First-principles data

At the RPBE ΔSCF on r²SCAN+rVV10 geometries level, a Ti atom (in Cl3Ti; bonded to 3 Cl, and to 2 O of the surface) of the adsorbed product of the step TiCl4 → TiCl3* + Cl* on O(2×1)/W(110) with threefold-hollow adsorption at θ_O = 0.5 (at a coverage of 0.88/nm²) (remark: not checked against measurements; the product may have lower forms; less sure for a transition metal in a compound) shows a work-function-corrected Ti 2p3/2 binding energy shift vs. Ti with 4 bonded Cl neighbours in TiCl4 vapour (Φ of the adsorbate-free surface added) of -4.26 eV.
At the HSE06 ΔSCF on r²SCAN+rVV10 geometries level, a C atom (bonded to 3 H and C; C-C 1.48 Å) of intact adsorbed acetylacetone (enol) on fluorinated anatase TiO2(101), with 5.2 terminal F and 5.2 bridging F per nm² (coverage 0.86 per nm²) (remark: not checked against measurements; a bond of the surface opens) shows a ΔBE(C 1s) vs. C bonded to 3 H and C in Hacac(g) (heavy neighbor at 1.49 Å) of 1.01 eV.
At the r²SCAN level, an O atom (of a hydroxyl; neighbours Zn at 1.95 Å (which has 4 O), Zn at 1.99 Å (4 O), Zn at 2.10 Å (4 O); H at 1.023 and 2.28 Å; 1.02 Å from the defect) at two interstitial H from a split H2 (charge 0; as one H on metal and a hydroxyl; the metals nearest to either H are In at 1.9 Å, Zn at 2.4 Å, Zn at 2.4 Å, Zn at 2.5 Å and Zn at 2.5 Å) in amorphous InGaZnO_x (In/Ga/Zn molar ratio 2/1/2) (remark: such values missed their lab check; a learned potential made the glass) shows a ¹⁷O quadrupolar coupling constant C_Q of -2.67 MHz and an electric-field-gradient (EFG) asymmetry η of 0.69.
According to r²SCAN, an O atom (bonded to 3 Ga; 3.31 Å from the defect) at an O vacancy (charge 0; the missing O was bonded to 1 In and 2 Ga; nearest metals Ga at 1.4 Å, In at 1.7 Å, Ga at 2.6 Å, Ga at 3.5 Å and Ga at 3.5 Å) in amorphous InGaO_x (In/Ga = 1/5) (remark: such values missed their lab check; a learned potential made the glass; includes a lasting rearrangement of the glass) has a ¹⁷O quadrupolar coupling constant C_Q of 5.02 MHz and an electric-field-gradient (EFG) asymmetry η of 0.55.